Calculated properties

Formula & Symmetry & System & Method & Remark & Metastable (+/2+) double donor level above the valence band [eV] \\
\hline
HfO$_{2}$ & Pca2$_{1}$ & Zr substituting for Hf complexed with an O interstitial & DFT-r2SCAN & the host may rearrange around Zr_Hf–O_i(+2) & 0.02 \\